Computed values

| formula | symmetry | system | method | remark | result |
|---|---|---|---|---|---|
| pristine MgO(100) | - | C atom (bonded to H and 2 C; one of 5 alike) of intact adsorbed aniline, surface coverage 0.71 nm⁻² | HSE06 ΔSCF on r2SCAN+rVV10 geometries | not checked against measurements | core-level C 1s binding-energy shift (relative to C bonded to H and 2 C in gaseous aniline, 1.39 and 1.40 Å from its heavy neighbours) -0.24 eV |
| gaseous TiMe3 | - | name: trimethyltitanium | ωB97M-V//ωB97X-D3(BJ) | a ground state's spin is unsure | Ti 3d weight in the excess-electron MO of the relaxed anion 94 %; √⟨r²⟩ of the excess-electron orbital at the anion's equilibrium structure 1.1 Å |
| diamond cubic Si | Fd-3m | Ag_Si, charge -2, spin 1/2, about C1 symmetry, nucleus: Si with 4 Si at 2.34 to 2.37 Å, 5.92 Å from the atom with the most spin | PBEsol on HSE06 geometries | the isotropic part lacks core polarization | ²⁹Si isotropic hyperfine coupling constant -8.95 MHz; anisotropic ²⁹Si hyperfine constant b (A∥ = a + 2b) -2.14 MHz |
| a-InGaZnO4 | - | O atom (neighbours Ga at 1.86 Å (which has 4 O), Zn at 1.99 Å (4 O), In at 2.14 Å (6 O); 2.71 Å from the defect) at an O vacancy (charge 0; the missing O was bonded to 3 In and 1 Zn; nearest metals In at 1.5 Å, In at 2.0 Å, In at 2.4 Å, Zn at 2.5 Å and Zn at 3.1 Å) | r2SCAN with a full core hole | such values missed their lab check; a learned potential made the glass | O K-edge absorption onset shift relative to the same atom without the defect -0.12 eV; O K-edge absorption centroid shift relative to the same atom without the defect -0.16 eV |
| Si-Si oxidation step for Si in HCl/H2O2/H2O solution (cluster model: SiH(SiH3)2-SiH3) | - | one-step oxidation mechanism, with 3 additional explicit waters, etchant as a preformed complex at 1 M | PBE0-D3(BJ)/SMD//B3LYP-D4 | this method missed its lab check | Gibbs free energy of activation ΔG‡ at 25 °C for the greatest climb from the reactants or any previously reached minimum 127.9 kJ/mol; decadic logarithm of the Eyring–Polanyi rate per bond in s⁻¹ at 25 °C with the pre-formed etchant complex at 1 mol dm⁻³ -9.6 |
| hydroxylated α-cristobalite SiO2(101) (single silanols, 4.9 OH/nm²) | - | band of the O-H stretch of OH bonded to Hf (the 2nd highest in wavenumber of 3 such; one mode per cell) at the reacting site before the step Hf-O-H* + ZrCl4 → Hf-O-ZrCl3* + HCl (earlier: HfCl4 binds at O-H and loses Cl as HCl, then H2O replaces the grafted group's Cl with OH, releasing HCl (three times)), computational cell 1.6 nm² in area | DFT-PBEsol | such values missed their lab check in r2SCAN+rVV10 | harmonic wavenumber 3752 cm-1 |
| gas-phase dissociation IrCp(CO)(py)⁻ → Ir(CO)(py) + Cp⁻ | - | py: pyridine | ωB97M-V//ωB97X-D3(BJ) | not checked against measurements | energy of dissociation at 0 K 1.76 eV |
| wurtzite BeO | - | Y_Be | r2SCAN with HSE06 band edges | the carriers may be the host's own; this method missed its lab check on levels | zero-phonon transition energy for hole capture by the q = 0 defect 7.79 eV; Franck–Condon shift for hole capture at charge 0 1.08 eV; mean phonon energy ħω for hole capture at q = 0 104 meV; lower bound to the Huang-Rhys S factor for hole capture at a centre in charge state 0 10.3; classical energy barrier for hole capture by multiphonon emission at charge 0 10.43 eV; full width at half maximum of the emission band at 300 K for hole capture at charge 0 0.80 eV |
| bare α-Al2O3(0001) | - | reaction AlCl3(py)2* + 3 H* (on O) → Al vacancy holding 3 H + AlCl3(py)2(g) (py = pyridine) at a top Al atom (originally bonded to 3 O), 1.37 nm² cell | RPBE//r2SCAN+rVV10 | not checked against measurements; a state may be metastable; crowded by its periodic images | etch product desorption energy 0.35 eV |
| gas-phase dissociative electron attachment e⁻ + SiCl(OEt) → Si(OEt) + Cl⁻ | - | - | r2SCAN-D4//ωB97X-D3(BJ) | not checked against measurements | E_th (thermochemical, 0 K) 1.05 eV |
| reaction in water in which HF, acting with acetic acid, cleaves the Si–O bond of a Si(OH)3-OSi(OH)3 cluster used to model SiO2 | - | 3 further explicit waters, etchant at 1 mol/L, its parts already together, a second alternative to the lowest path found, associative path | ωB97M-V/SMD//B3LYP-D4 | this method missed its lab check | Gibbs free energy of activation ΔG‡ at 25 °C for the greatest climb from the reactants or any previously reached minimum 57.6 kJ/mol |
| gas-phase reaction SiCl2 → SiCl + Cl | - | - | a collision-limit estimate on PBE0-D3(BJ) | not checked against measurements | upper-bound log10 k(p→∞) at 200 °C, with k in s⁻¹ -31.3; upper-bound log10 k(p→∞) at 300 °C, with k in s⁻¹ -23.0; upper-bound log10 k(p→∞) at 400 °C, with k in s⁻¹ -17.2 |
| Si36O75H6 model of amorphous SiO2 with a 1:6 OH-to-Si ratio | - | reaction Si-O + NH3 → Si-NH2 + H-O of one molecule with one Si-O bond, in the product state after cleavage of one typical Si–O bond (length 1.61 Å, Si–O–Si angle 156°, Si center bound to 4 O, departing O to 2 Si) | r2SCAN+rVV10 | the glass is a bond-switching model | partial charge of the attacked silicon from Bader analysis 3.23 e; AIM charge on the departing oxygen atom -1.48 e; atoms-in-molecules (AIM) net charge of the molecule's nitrogen -1.65 e; net atomic charge of the transferred H from Bader analysis 0.65 e |
| anatase TiO2 with 1 Al for Ti and 1 P for Ti in 8 formula units | - | lowest arrangement found, stress-free | r2SCAN+rVV10 | this method missed its lab check; these methods wrongly put other TiO2 phases below rutile | total energy referenced to the rutile polymorph -1.5 meV per formula unit |
| gaseous IrF2Cl2 | - | name: dichlorodifluoroiridium | ωB97M-V//ωB97X-D3(BJ) | not checked against measurements | electron affinity at the fixed neutral geometry 4.44 eV; adiabatic electron affinity (EA_a) 4.64 eV; anion vertical detachment energy 4.84 eV |
| amorphous Ga2O3 | - | O atom (bonded to 3 Ga; 3.33 Å from the defect) at an O vacancy (charge +2; the missing O was bonded to 3 Ga; nearest metals Ga at 2.4 Å, Ga at 2.5 Å, Ga at 2.6 Å, Ga at 3.5 Å and Ga at 3.5 Å) | DFT-r2SCAN | not checked against measurements; a learned potential made the glass; includes a lasting rearrangement of the glass; without the cell's charged background, about 0.2 eV higher per unit of positive charge; with the core hole its sign may differ | initial-state O 1s binding energy relative to the average for oxygen in the defect-free film 0.03 eV; initial-state ΔBE(O 1s) vs. the same atom without the defect 0.01 eV |